Computed values

[optB88-vdW//rev-vdW-DF2] the reaction Ta(N(CH3)2)4(NH3)* → Ta(HN(CH3)2)(N(CH3)2)3(NH2)* on N-terminated ε-TaN(10-11) (remark: the same calculation in rev-vdW-DF2 missed its lab check; a reactant or product has no intact minimum; further bonds break past the saddle): activation energy from the adsorbed reactant = 0.84 eV
[r2SCAN+rVV10//rev-vdW-DF2] the reaction Rh(acac)(cod)* → Rh(cod)* + acac* on Rh(211) precovered with 7.9 O per nm², 1.78 nm² cell, acac: acetylacetonate, cod: 1,5-cyclooctadiene (remark: the same calculation in rev-vdW-DF2 missed its lab check on clean surfaces' barriers; the surface itself rearranges; only an estimate, as no saddle converged; the slab's lower magnetic state isn't used): activation energy from the adsorbed reactant = 0.49 eV
[r2SCAN+rVV10] α-AlF3 (11-20), reaction AlI2* + F* → Al vacancy + AlFI2(g) at a top Al atom (originally bonded to 5 F), surface area of 1.39 nm² per cell (remark: not checked against measurements; a state may be metastable): energy to desorb the etch product = 3.63 eV
[RPBE//rev-vdW-DF2] NiCl2 adsorbate on NiAl(100), Al-terminated (remark: the same calculation in rev-vdW-DF2 missed its lab check): adsorption energy E_ads (negative = bound) = -4.45 eV, ΔE_f (vs. Ni(s), HCl(g), H2(g)) = -3.49 eV